DFT results

Task: estimate the r²SCAN result for hexagonal V$_{4}$SiC$_{3}$ (No. 194).
Answer: average Bader volume per V atom 8.1 Å^3, average Bader volume per Si atom 17.2 Å^3 and average Bader volume per C atom 10.4 Å^3

Task: estimate the r²SCAN result for tetragonal La$_{5}$PdGa$_{4}$ (No. 123).
Answer: average Bader volume per La atom 24.3 Å^3, average Bader volume per Pd atom 28.3 Å^3 and average Bader volume per Ga atom 28.5 Å^3

Q: What does r2SCAN+rVV10 give for C16H12Ag2N8 (P-1)?
A: The average Bader volume per Ag atom is 20.6 Å^3, the average Bader volume per C atom is 9.3 Å^3, the average Bader volume per N atom is 17.9 Å^3 and the average Bader volume per H atom is 6.6 Å^3.

Task: estimate the r2SCAN+rVV10 result for rhombohedral Ba$_{4}$Pt$_{2}$I (No. 166).
Answer: average Bader volume per Ba atom 36.9 Å^3, average Bader volume per Pt atom 42.4 Å^3 and average Bader volume per I atom 51.9 Å^3

Task: estimate the r²SCAN result for orthorhombic SrPtIn$_{4}$ (No. 63).
Answer: average Bader volume per Sr atom 19.7 Å^3, average Bader volume per Pt atom 26.4 Å^3 and average Bader volume per In atom 25.4 Å^3

Task: estimate the r²SCAN result for monoclinic KPd(SO$_{4}$)$_{2}$ (No. 12).
Answer: average Bader volume per K atom 20.3 Å^3, average Bader volume per Pd atom 12.4 Å^3, average Bader volume per S atom 3.7 Å^3 and average Bader volume per O atom 15.4 Å^3

Q: What does r²SCAN give for α-Ca$_{2}$SiO$_{3}$(OH)$_{2}$?
A: The average Bader volume per Ca atom is 12.1 Å^3, the average Bader volume per H atom is 2.0 Å^3, the average Bader volume per Si atom is 2.9 Å^3 and the average Bader volume per O atom is 16.8 Å^3.

Task: estimate the r²SCAN result for orthorhombic HfGa$_{2}$Al$_{8}$ (No. 71).
Answer: average Bader volume per Hf atom 16.8 Å^3, average Bader volume per Ga atom 23.4 Å^3 and average Bader volume per Al atom 16.0 Å^3

Q: What does r²SCAN give for orthorhombic Ru$_{2}$Ir (No. 63)?
A: The average Bader volume per Ru atom is 13.0 Å^3 and the average Bader volume per Ir atom is 15.1 Å^3.

Task: estimate the r2SCAN+rVV10 result for monoclinic RbSiHSe$_{3}$ (No. 12).
Answer: average Bader volume per Rb atom 29.3 Å^3, average Bader volume per Si atom 8.2 Å^3, average Bader volume per H atom 4.7 Å^3 and average Bader volume per Se atom 36.4 Å^3

Q: What does r2SCAN+U give for monoclinic PbIn$_{2}$NpCl$_{8}$ (No. 10)?
A: The average Bader volume per Pb atom is 25.8 Å^3, the average Bader volume per In atom is 32.5 Å^3, the average Bader volume per Np atom is 18.6 Å^3 and the average Bader volume per Cl atom is 34.8 Å^3.

Q: What does r²SCAN give for orthorhombic TlHgAlF$_{6}$ (No. 74)?
A: The average Bader volume per Tl atom is 30.1 Å^3, the average Bader volume per Hg atom is 17.7 Å^3, the average Bader volume per Al atom is 3.0 Å^3 and the average Bader volume per F atom is 13.9 Å^3.

Q: What does r2SCAN+rVV10 give for rhombohedral Na$_{3}$CeY$_{3}$Se$_{8}$ (No. 166)?
A: The average Bader volume per Na atom is 9.6 Å^3, the average Bader volume per Ce atom is 19.2 Å^3, the average Bader volume per Y atom is 15.1 Å^3 and the average Bader volume per Se atom is 38.6 Å^3.

Q: What does r2SCAN+rVV10 give for triclinic C$_{4}$H$_{18}$Cl$_{6}$Hg$_{3}$N$_{2}$O$_{2}$S$_{2}$ (No. 2)?
A: The average Bader volume per N atom is 12.3 Å^3, the average Bader volume per H atom is 3.9 Å^3, the average Bader volume per Hg atom is 21.7 Å^3, the average Bader volume per C atom is 8.4 Å^3, the average Bader volume per O atom is 19.2 Å^3 and the average Bader volume per S atom is 23.0 Å^3.

Task: estimate the r²SCAN result for orthorhombic Ag$_{5}$Bi (No. 65).
Answer: average Bader volume per Ag atom 18.4 Å^3 and average Bader volume per Bi atom 24.2 Å^3

Task: estimate the r²SCAN result for Hf4CuAlN2 (P-6m2).
Answer: average Bader volume per Hf atom 14.0 Å^3, average Bader volume per Cu atom 20.5 Å^3, average Bader volume per Al atom 22.0 Å^3 and average Bader volume per N atom 11.7 Å^3

Task: estimate the r2SCAN+U result for triclinic Ce$_{6}$RuBr$_{10}$ (No. 2).
Answer: average Bader volume per Ce atom 23.5 Å^3, average Bader volume per Ru atom 34.6 Å^3 and average Bader volume per Br atom 41.8 Å^3

Task: estimate the r²SCAN result for Sr2Au17 (R-3m).
Answer: average Bader volume per Sr atom 18.5 Å^3 and average Bader volume per Au atom 20.1 Å^3

Task: estimate the r²SCAN result for cubic ScMg$_{3}$ (No. 225).
Answer: average Bader volume per Sc atom 19.6 Å^3 and average Bader volume per Mg atom 23.4 Å^3

Q: What does r²SCAN give for monoclinic Sr$_{2}$GeF$_{8}$ (No. 12)?
A: The average Bader volume per Sr atom is 16.5 Å^3, the average Bader volume per Ge atom is 5.4 Å^3 and the average Bader volume per F atom is 15.4 Å^3.

Task: estimate the r2SCAN+rVV10 result for monoclinic LiCrP$_{2}$S$_{6}$ (No. 15).
Answer: average Bader volume per Li atom 3.7 Å^3, average Bader volume per Cr atom 9.8 Å^3, average Bader volume per P atom 10.8 Å^3 and average Bader volume per S atom 28.2 Å^3

Task: estimate the r²SCAN result for rhombohedral ordered Sc$_{2}$ZnIn$_{0.5}$Ga$_{0.5}$ (No. 166).
Answer: average Bader volume per Sc atom 12.6 Å^3, average Bader volume per Zn atom 23.6 Å^3, average Bader volume per In atom 30.1 Å^3 and average Bader volume per Ga atom 27.9 Å^3

Task: estimate the r²SCAN result for DySnGe (Cmcm).
Answer: average Bader volume per Dy atom 17.7 Å^3, average Bader volume per Sn atom 27.7 Å^3 and average Bader volume per Ge atom 25.3 Å^3

Task: estimate the r²SCAN result for YFeNi2 (R-3m).
Answer: average Bader volume per Y atom 14.7 Å^3, average Bader volume per Fe atom 13.8 Å^3 and average Bader volume per Ni atom 15.4 Å^3